Computed values

compound, symmetry, case, functional, remark, result
beta-Si3N4, -, "Ti interstitial, N↑ − N↓ equivalent to 3 μB at q = +1 and 2 μB at q = 0", HISS, one charge is never the lowest (negative U); such values missed their lab check, "reorganisation energy λ for q = +1, starting at the q = 0 equilibrium geometry 0.82 eV; Huang–Rhys factor in charge state +1, starting from the geometry of charge state 0 13; accepting-mode phonon energy ħΩ for charge state +1, along the +1/0 configuration coordinate 55 meV; reorganisation energy λ for q = 0, starting at the q = +1 equilibrium geometry 0.56 eV; Huang–Rhys factor in charge state 0, starting from the geometry of charge state +1 9.9; accepting-mode phonon energy ħΩ for charge state 0, along the +1/0 configuration coordinate 42 meV"
diamond-cubic Ge, Fd-3m, "Sn on Ge's site next to a vacancy of Ge, net spin 1 μB at charge -1 and 0 μB at charge -2", DFT-HSE06, it has rearranged away from the named sites; depends on the cell's size; such values missed their lab check, "reorganisation energy λ for q = -1, starting at the q = -2 equilibrium geometry 0.02 eV; Huang–Rhys factor in charge state -1, starting from the geometry of charge state -2 1.2; accepting-mode phonon energy ħΩ for charge state -1, along the -1/-2 configuration coordinate 17 meV; reorganisation energy λ for q = -2, starting at the q = -1 equilibrium geometry 0.02 eV; Huang–Rhys factor in charge state -2, starting from the geometry of charge state -1 1.3; accepting-mode phonon energy ħΩ for charge state -2, along the -1/-2 configuration coordinate 18 meV"
sapphire (Al2O3), -, "Ca dopant on an Al site, N↑ − N↓ equivalent to 3 μB at q = +2 and 2 μB at q = +1", DFT-HSE06, the spin is unsure; from an extrapolated curve; such values missed their lab check, "reorganisation energy λ for q = +2, starting at the q = +1 equilibrium geometry 1.13 eV; Huang–Rhys factor in charge state +2, starting from the geometry of charge state +1 18"
4H-SiC, -, "silicon divacancy, Si_h–Si_k site pair, M(q = -2) = 6 μ_B, M(q = -3) = 5 μ_B, metastable state for q = -2 and for q = -3", DFT-r2SCAN, the same atoms are lower as another defect; the pair isn't bound at some charges; such values missed their lab check, "reorganisation energy λ for q = -2, starting at the q = -3 equilibrium geometry 0.27 eV; Huang–Rhys factor in charge state -2, starting from the geometry of charge state -3 3.8; accepting-mode phonon energy ħΩ for charge state -2, along the -2/-3 configuration coordinate 60 meV; reorganisation energy λ for q = -3, starting at the q = -2 equilibrium geometry 0.24 eV; Huang–Rhys factor in charge state -3, starting from the geometry of charge state -2 3.1; accepting-mode phonon energy ħΩ for charge state -3, along the -2/-3 configuration coordinate 61 meV"
α-GaN, -, "Ru dopant on a Ga site, N↑ − N↓ equivalent to 0 μB at q = +1 and 1 μB at q = 0", DFT-r2SCAN, such values missed their lab check, "reorganisation energy λ for q = +1, starting at the q = 0 equilibrium geometry 0.59 eV; Huang–Rhys factor in charge state +1, starting from the geometry of charge state 0 12; accepting-mode phonon energy ħΩ for charge state +1, along the +1/0 configuration coordinate 41 meV; reorganisation energy λ for q = 0, starting at the q = +1 equilibrium geometry 0.55 eV; Huang–Rhys factor in charge state 0, starting from the geometry of charge state +1 12; accepting-mode phonon energy ħΩ for charge state 0, along the +1/0 configuration coordinate 40 meV"
CuAu-I ordered In0.5Ga0.5As, P-4m2, "Pt dopant on a Ga site, N↑ − N↓ equivalent to 1 μB at q = 0 and 0 μB at q = -1", DFT-r2SCAN, one charge would lose its carrier to a band; such values missed their lab check, "reorganisation energy λ for q = 0, starting at the q = -1 equilibrium geometry 0.13 eV; Huang–Rhys factor in charge state 0, starting from the geometry of charge state -1 13; accepting-mode phonon energy ħΩ for charge state 0, along the 0/-1 configuration coordinate 9 meV; reorganisation energy λ for q = -1, starting at the q = 0 equilibrium geometry 0.12 eV; Huang–Rhys factor in charge state -1, starting from the geometry of charge state 0 13; accepting-mode phonon energy ħΩ for charge state -1, along the 0/-1 configuration coordinate 8 meV"
HfZrO4, Pc, "Mn on Hf's site, net spin 4 μB at charge -1 and 5 μB at charge -2", DFT-HSE06, such values missed their lab check, "reorganisation energy λ for q = -1, starting at the q = -2 equilibrium geometry 1.39 eV; Huang–Rhys factor in charge state -1, starting from the geometry of charge state -2 32; accepting-mode phonon energy ħΩ for charge state -1, along the -1/-2 configuration coordinate 39 meV; reorganisation energy λ for q = -2, starting at the q = -1 equilibrium geometry 1.54 eV; Huang–Rhys factor in charge state -2, starting from the geometry of charge state -1 39; accepting-mode phonon energy ħΩ for charge state -2, along the -1/-2 configuration coordinate 35 meV"
monoclinic HfO2, P2_1/c, "Ru interstitial, N↑ − N↓ equivalent to 1 μB at q = -1 and 0 μB at q = -2", DD-r2SCAN, one charge is never the lowest (negative U); such values missed their lab check, "reorganisation energy λ for q = -1, starting at the q = -2 equilibrium geometry 1.00 eV; Huang–Rhys factor in charge state -1, starting from the geometry of charge state -2 28; accepting-mode phonon energy ħΩ for charge state -1, along the -1/-2 configuration coordinate 29 meV; reorganisation energy λ for q = -2, starting at the q = -1 equilibrium geometry 0.98 eV; Huang–Rhys factor in charge state -2, starting from the geometry of charge state -1 27; accepting-mode phonon energy ħΩ for charge state -2, along the -1/-2 configuration coordinate 29 meV"